Computed values

## AlN:Pb (P63mc, [Pb] = 1.3×10²¹ cm⁻³, 2.78% of Al sites), periodic dopants in the neutral charge state, lattice vectors of the r2SCAN-relaxed undoped host, spin-orbit effects omitted
HSE06 on r2SCAN geometries results
remark: not checked against measurements
magnetic moment per dopant: 1 μB
magnetic moment on Pb: 0.24 μB
magnetic moment on Pb's neighbors: 0.57 μB

## 2H-MoSe2 (P63/mmc) with Mn on 4.17% of the Mo sites (6.7×10²⁰ cm⁻³), bulk layered crystal, periodic array of neutral dopants, at the undoped r2SCAN+rVV10 lattice, site symmetry mm2, no spin-orbit coupling
LAK on r2SCAN+rVV10 geometries results
remark: not checked against measurements; another form is close in energy, and other methods may prefer it
magnetic moment per dopant: 1 μB
magnetic moment on Mn: 2.73 μB
magnetic moment on Mn's neighbors: -0.51 μB

## GaSb (F-43m) at a substitutional Pb doping level of 5.5×10²⁰ cm⁻³ (Ga-site dopant fraction x = 3.12%), periodic impurity array (q = 0), undoped r2SCAN+rVV10 latt. params., w/o SOC
LAK on r2SCAN geometries results
remark: not checked against measurements; its carriers are neither clearly free nor bound
magnetic moment per dopant: 0.54 μB
magnetic moment on Pb: 0.05 μB
magnetic moment on Pb's neighbors: 0.30 μB

## 2H polytype of MoTe2 (P63/mmc) with fluorine replacing 6.25% of the tellurium (1.6×10²¹ dopant atoms per cm³), bulk van der Waals crystal, ordered neutral dopants, lattice fixed at undoped-host r2SCAN+rVV10 values, 3m site, without spin-orbit coupling
TASK on r2SCAN+rVV10 geometries results
remark: not checked against measurements; another form is close in energy, and other methods may prefer it
magnetic moment per dopant: 0.96 μB
magnetic moment on F: 0.00 μB
magnetic moment on F's neighbors: 1.05 μB

## Pb-doped β-Ga2O3 (C2/m, 1.67% of Ga sites substituted, 6.3×10²⁰ cm⁻³), neutral dopant in a periodic supercell, site coordinated by 6 O, undoped r2SCAN lattice parameters, Cs site symmetry, without SOC
LAK on r2SCAN geometries results
remark: not checked against measurements; another form is close in energy, and other methods may prefer it
magnetic moment per dopant: 1 μB
magnetic moment on Pb: 0.36 μB
magnetic moment on Pb's neighbors: 0.60 μB

## 3C-SiC (space group F-43m) doped with 3.0×10²¹ cm⁻³ Be occupying 6.25% of the Si sites, neutral impurities periodically arranged on sites of -43m symmetry, undoped crystal's r2SCAN cell dimensions, no spin-orbit interaction
DFT (r2SCAN) results
remark: not checked against measurements; another form is close in energy, and other methods may prefer it
magnetic moment per dopant: 0.24 μB
magnetic moment on Be: 0.01 μB
magnetic moment on Be's neighbors: 0.09 μB